First-principles data

We ran r2SCAN+rVV10 on a freestanding (001)-oriented HfO₂ thin film 6 cation layers thick, cut from the ferroelectric orthorhombic Pca2_1 phase (polar axis c, in-plane lattice relaxed, with areas as cut, with 1 × (OH⁻ added on the positive face and H⁺ added on the negative face) per 26 Å² cell) (remark: not checked against measurements) and found that its E_surf (mean of both faces, relative to the crystal and free H2O at 0 K) is 1.52 J/m^2, its excess energy over the bulk monoclinic (P21/c) polymorph and free H₂O molecules at 0 K is 459.7 meV per cation and its polymorph energy of the bulk from which the slab was cut, measured from the monoclinic (P21/c) bulk is 44.8 meV per cation.

When a freestanding (100)-oriented tetragonal ZrO₂ (P42/nmc) thin film with a thickness of 8 cation layers (indices based on a 3.6 × 3.6 × 5.2 Å unit cell, F substituted for 3 O per 37 Å² on each face, 2 F per O removed) is calculated with r2SCAN on r2SCAN+rVV10 geometries (remark: not checked against measurements; it may have no barrier to the lower form; only metastable), the E_surf (mean of both faces, relative to the crystal and free HF and H2O at 0 K) is -0.96 J/m^2, the ΔE vs. bulk m-phase (P21/c) and free HF and H₂O at 0 K is -199.8 meV per cation and the absolute vacuum-level difference between the two surfaces is 0.12 eV.

We ran LDA on r2SCAN+rVV10 geometries on a free-standing (011) film of 8 cation layers cut from monoclinic (P21/c) Hf0.5Zr0.5O2 (Hf and Zr in alternate planes, bare) (remark: not checked against measurements) and found that its E_surf (mean of both faces) is 1.76 J/m^2, its ΔE vs. bulk monoclinic (P21/c) is 515.3 meV per cation and its absolute vacuum-level difference between the two surfaces is 0.01 eV.